Calculated properties

Within HSE06 ΔSCF on r2SCAN+rVV10 geometries, a surface Zn atom (bonded to 4 O, and to Cl of the adsorbate; 1.2 Å below the adsorbate-free surface's top heavy atom) beside reacted BCl3 (split into BCl (on O) and 2 × Cl (on Zn)) on hydroxyl-terminated wurtzite ZnO(0001) with bridging OH at a surface density of 5.6 nm⁻² (surface coverage 0.92 nm⁻²) (remark: its lab check passed, but had no case like this; the slab has an unscreened polarization field; the slab's own field lowers the top's lines by roughly 0.2 eV against the substrate's; other products may be lower) is found to have a core-level Zn 2p3/2 binding-energy shift (relative to the substrate's own line) of 0.23 eV. A surface Zn atom (bonded to 3 O, and to Cl of the adsorbate; 1.6 Å below the adsorbate-free surface's top heavy atom) beside intact adsorbed ZnCl2 on bare amorphous InGaZnO4 (coverage 0.86 per nm²) was studied in PBEsol ΔSCF on r2SCAN+rVV10 geometries (remark: its lab check passed, but had no case like this; one small patch, and a learned potential made the glass), where its core-level Zn 2p3/2 binding-energy shift (relative to the substrate's own line) equals 0.63 eV.